Simulation summary

[r²SCAN+rVV10] FrNi2Te3 [P-3m1]: average Bader volume per Fr atom = 43.3 Å³, average Bader volume per Ni atom = 14.8 Å³, average Bader volume per Te atom = 37.1 Å³
[r²SCAN+U] KSrNpO4 [I4mm, No. 107]: energy above hull (E_hull) = 52 meV per atom, calculated density = 5.84 g cm⁻³